Computed values

According to r²SCAN, CsInHfF6 (P312) has a field gradient Vzz (F) of 2.53 ×10²¹ V/m² and a field gradient's asymmetry (F) of 0.51.
According to r²SCAN, ScTiZn2 (P4/mmm) has an electrons per atom (filled shells, Sc 3d) of 2.2, a band centre from the Fermi level (filled shells, Sc 3d) of -1.56 eV, an electrons per atom (filled shells, Ti 3d) of 3.2, a band centre from the Fermi level (filled shells, Ti 3d) of -1.30 eV, an electrons per atom (filled shells, Zn 3d) of 9.9 and a band centre from the Fermi level (filled shells, Zn 3d) of -7.23 eV.
At the r²SCAN level, TiFeRhGe (F-43m) shows a mean Bader charge (Ti) of 1.39 e, a mean Bader charge (Fe) of -0.13 e, a mean Bader charge (Rh) of -1.06 e and a mean Bader charge (Ge) of -0.20 e.
According to r2SCAN+rVV10, C13H16N4O2 (P21212) has a formation energy of -0.2 eV/atom.